| Crystal | System | Functional | Remark | Result |
|---|---|---|---|---|
| gas-phase reaction S(OiPr)2 → S(OH)(OiPr) + propene | - | transition-state theory on PBE0-D3(BJ) | not checked against measurements | log10 of the high-pressure-limit rate constant in s⁻¹ at 200 °C -9.3; log10 of the high-pressure-limit rate constant in s⁻¹ at 300 °C -5.2; log10 of the high-pressure-limit rate constant in s⁻¹ at 400 °C -2.3 |
| H$_{2}$PO$_{4}$⁻-mediated Ti–O bond scission in the TiO$_{2}$ model cluster Ti(OH)$_{3}$-OTi(OH)$_{3}$ in water | 3 further explicit waters, etchant at 1 mol/L, a path on which the metal first binds the new group | r2SCAN-D4/SMD//B3LYP-D4 | this method missed its lab check; the metal has fewer neighbors than in many solids, so may react far more easily than its film; the metal may hold too few waters; ωB97M-V's barriers on metals are below measured ones; forms with a further bridge, which can be much lower, were left out | maximum Gibbs energy rise from the reactants or any minimum to a later transition state at 25 °C 51.9 kJ/mol; lg(k/s⁻¹) per bond from Eyring theory at 25 °C and c(etchant) = 1 mol/L 3.7 |
| underdense amorphous InGaZnO$_{4}$ of density 5.53 g/cm³ | O atom (bonded to 2 In and 2 Zn; 3.15 Å from the defect) at interstitial H (charge +1; as a hydroxyl; nearest metals Zn at 2.3 Å, Ga at 2.5 Å, In at 2.6 Å, Zn at 2.8 Å and In at 2.9 Å) | r²SCAN | such values missed their lab check; a learned potential made the glass | ¹⁷O NMR quadrupolar coupling parameter C_Q 1.65 MHz; asymmetry η$_{Q}$ of the quadrupole coupling tensor 0.57 |
| F-43m GaAs containing 8.1×10²⁰ cm⁻³ of Ge_As defects (3.7% of As sites) | periodic array of neutral dopants, at the undoped r2SCAN lattice, no spin-orbit coupling | r²SCAN | not checked against measurements | conduction valley offset ΔE$_{L}$ from the band edge (undoped host) 0.410 eV; doping-induced change in the conduction valley offset E$_{L}$ − E$_{c}$ -0.015 eV |